[HSE06] a Si dangling bond (backed by three Si) with added Cl near the interface of Al2O3 on Si(001), 0.9 Å into the Si from interface 1, the upper (001) face of Si against Al2O3 (remark: one site in one model; the site was built around H, so may be tight; a lower structure may be missing; the passivant also bonds to other atoms; not checked against measurements): energy of the passivation reaction with respect to free Cl₂ molecules, for a Fermi level at the center of the Si bandgap (negative values exothermic) = -1.22 eV, ΔE_pass (from HCl, 1/2 H₂ released, EF at Si midgap, negative if exothermic) = -0.24 eV
[HSE06] an O vacancy with added Cl near the interface of amorphous Al2O3 on amorphous InGaZnO4, 0.7 Å into the amorphous InGaZnO4 from interface 2 (remark: one site in one model; a lower structure may be missing; not checked against measurements): reaction energy for defect passivation using Cl₂ molecules as source or sink of atoms, Fermi level at the middle of the amorphous InGaZnO₄ band gap (exothermic negative) = -0.63 eV, reaction energy of passivation by HCl with release of 1/2 H₂, Fermi level at midgap of amorphous InGaZnO₄ (negative = exothermic) = 0.35 eV